DFT results

formula; symmetry; system; method; remark; E_vac − E_VBM [eV]
monoclinic MoWS₂Se₂; Cm, No. 8; freestanding sheet, 2 layers; HSE06@PBE; doubtful; 5.25
rhombohedral indium scandium oxide (InScO₃); R3c, No. 161; (112̄0)-oriented surface, 10.9 Å film; DFT-PBEsol; -; 6.63
hexagonal SnSSe; P6₃mc, No. 186; freestanding sheet, 2 layers; DFT (LDA); doubtful; 6.47
tetragonal cadmium zinc sulfide (Cd₂ZnS₃); I4̄m2, No. 119; (100)-oriented surface, 6.1 Å film; DFT-PBE; -; 5.86